Simulation summary

In the lab, P2SiZn (chalcopyrite, I-42d) shows a Debye temperature of 445 K (calorimetric, 0 K value, low-temperature specific heat). With MACE-MPA-0 (machine-learned potential), we obtain for P2SiZn (space group C2, monoclinic) a C44 of 54.59 GPa, a polycrystalline Poisson's ratio ν (Hill average) of 0.304, a polycrystalline longitudinal elastic wave velocity vl of 6.540 km/s, a polycrystalline shear wave velocity of 3.472 km/s and a Debye temperature derived from elastic moduli of 428.5 K. Calculations on Y8As3Te4S (space group R-3m) with TM yield an electronic density of states near the Fermi level (within about 0.4 eV) of 0.378 states/eV per atom. Calculations on the (10-11) surface of Co2FeNi2 (space group R-3m, rhombohedral) (slab thickness = 8.5 Å) with r2SCAN yield a total magnetic moment per atom of 1.6 μ_B/atom. With HISS+SOC, we obtain for the (100) surface of Na2O4PTl (space group I-42m, tetragonal) (slab thickness = 11.2 Å) an EA of 3.0 eV. With r2SCAN, we obtain for a neutral Cu interstitial in Pb5S2Se3 (space group C2/m) (30-atom cell, from the pure elements) a ΔEf of 1.6 eV. With mBEEF, we obtain for LaNi4Sc (space group F-43m, cubic) an electronic density of states near the Fermi level (within about 0.4 eV) of 0.647 states/eV per atom. Calculations on Mn2Si2Sr (space group Fmmm, orthorhombic) with r2SCAN yield a lattice constant a of 6.042 Å, a unit-cell edge length b of 6.047 Å, a unit-cell edge length c of 10.74 Å, a ρ of 4.296 g/cm3, a mean nearest-neighbor separation of 2.697 Å and an average bond length from Si to its 4 closest atoms of 2.550 Å. Calculations on a sheet of TaFeTe2 (space group P3m1) (3 layers) with r2SCAN+rVV10 yield a total magnetic moment per atom of 0.2 μ_B/atom. With HSE06+D3(BJ), we obtain for I12Nb2TiZr (space group C2/m, monoclinic) a largest on-site spin moment of 1.145 μ_B. With r2SCAN, we obtain for Ge-site As (As(Ge)) (site 3 of 3) in Co6Ge6Zr (space group Immm, orthorhombic) (1 out of 12) an electronic density of states near the Fermi level (within about 0.4 eV) of 0.578 states/eV per atom. With HSE06, we obtain for Mo9NbTa2 (space group Immm, orthorhombic) a calculated E_gap of 0.0 eV. Calculations on the (100) surface of CN2O3Ti6 (space group C2/m, monoclinic) (slab thickness = 12.8 Å) with HSE12 yield a calculated E_gap of 0.0 eV.